Simulation summary

Within r²SCAN with spin–orbit coupling, electrons in AgH3C5O3S [P-1] (remark: The electrons are so heavy that they may hop rather than move in bands, which the calculation assumes) is found to have a thermoelectric power (TEP) at 600 K with doping of 1e+18 per cubic centimetre of -726 μV K⁻¹, a thermoelectric power (TEP) at 600 K with doping of 1e+19 per cubic centimetre of -527 μV K⁻¹, a thermoelectric power (TEP) at 600 K with doping of 1e+20 per cubic centimetre of -328 μV K⁻¹ and a thermoelectric power (TEP) at 600 K with doping of 1e+21 per cubic centimetre of -123 μV K⁻¹. Within r²SCAN with spin–orbit coupling, CB electrons in PdSb₂ [Pa3̄] (remark: The undoped crystal's own electrons and holes change the coefficient by 10 μV/K or more up to 10²¹ per cm³ at 300 K, up to 10²¹ at 600 K and up to 10²¹ at 900 K, and the second set's often at heavier doping and lower temperature too. Those values, of which some even have their sign reversed, hang on the overlap, and on giving electrons and holes the same relaxation time. HSE06 gives these bands no gap) is found to have a thermoelectric power (TEP) at 600 K with doping of 1e+18 per cubic centimetre of 28 μV K⁻¹, a thermoelectric power (TEP) at 600 K with doping of 1e+19 per cubic centimetre of 28 μV K⁻¹, a thermoelectric power (TEP) at 600 K with doping of 1e+20 per cubic centimetre of 28 μV K⁻¹ and a thermoelectric power (TEP) at 600 K with doping of 1e+21 per cubic centimetre of 10 μV K⁻¹. Holes in Be3N2 [Ia-3] was studied in HSE06 with spin–orbit coupling, where its thermoelectric power (TEP) at 600 K with doping of 1e+18 per cubic centimetre equals 728 μV K⁻¹, its thermoelectric power (TEP) at 600 K with doping of 1e+19 per cubic centimetre equals 530 μV K⁻¹, its thermoelectric power (TEP) at 600 K with doping of 1e+20 per cubic centimetre equals 333 μV K⁻¹ and its thermoelectric power (TEP) at 600 K with doping of 1e+21 per cubic centimetre equals 148 μV K⁻¹. Within HSE06 with spin–orbit coupling, positive charge carriers (holes) in Pb₃O₄ [P4₂/mbc] is found to have a thermoelectric power (TEP) at 600 K with doping of 1e+18 per cubic centimetre of 724 μV K⁻¹, a thermoelectric power (TEP) at 600 K with doping of 1e+19 per cubic centimetre of 526 μV K⁻¹, a thermoelectric power (TEP) at 600 K with doping of 1e+20 per cubic centimetre of 328 μV K⁻¹ and a thermoelectric power (TEP) at 600 K with doping of 1e+21 per cubic centimetre of 137 μV K⁻¹. CB electrons in Sr₂TiO₃F₂ [P4/nmm] was studied in HSE06 with spin–orbit coupling, where its thermoelectric power (TEP) at 600 K with doping of 1e+18 per cubic centimetre equals -608 μV K⁻¹, its thermoelectric power (TEP) at 600 K with doping of 1e+19 per cubic centimetre equals -410 μV K⁻¹, its thermoelectric power (TEP) at 600 K with doping of 1e+20 per cubic centimetre equals -212 μV K⁻¹ and its thermoelectric power (TEP) at 600 K with doping of 1e+21 per cubic centimetre equals -45 μV K⁻¹. Within HSE06 with spin–orbit coupling, holes in Y3BiO7 [P-1] is found to have a thermoelectric power (TEP) at 600 K with doping of 1e+18 per cubic centimetre of 768 μV K⁻¹, a thermoelectric power (TEP) at 600 K with doping of 1e+19 per cubic centimetre of 570 μV K⁻¹, a thermoelectric power (TEP) at 600 K with doping of 1e+20 per cubic centimetre of 372 μV K⁻¹ and a thermoelectric power (TEP) at 600 K with doping of 1e+21 per cubic centimetre of 181 μV K⁻¹. Within r²SCAN with spin–orbit coupling, electrons in TaO(PO4) [Pnma] is found to have a thermoelectric power (TEP) at 600 K with doping of 1e+18 per cubic centimetre of -709 μV K⁻¹, a thermoelectric power (TEP) at 600 K with doping of 1e+19 per cubic centimetre of -510 μV K⁻¹, a thermoelectric power (TEP) at 600 K with doping of 1e+20 per cubic centimetre of -313 μV K⁻¹ and a thermoelectric power (TEP) at 600 K with doping of 1e+21 per cubic centimetre of -110 μV K⁻¹. Within r²SCAN with spin–orbit coupling, CB electrons in LuBiO₃ [R3c] is found to have a thermoelectric power (TEP) at 600 K with doping of 1e+18 per cubic centimetre of -656 μV K⁻¹, a thermoelectric power (TEP) at 600 K with doping of 1e+19 per cubic centimetre of -459 μV K⁻¹, a thermoelectric power (TEP) at 600 K with doping of 1e+20 per cubic centimetre of -266 μV K⁻¹ and a thermoelectric power (TEP) at 600 K with doping of 1e+21 per cubic centimetre of -100 μV K⁻¹.